Computed values

## molybdenum monocarbide in P-6m2, No. 187, cadmium diffusion via vacancies, substituting for Mo, as a complex with a vacant Mo site
PBEsol on r²SCAN geometries results
remark: not checked against measurements
binding energy of the solute–vacancy pair (positive values mean binding): 0.94 eV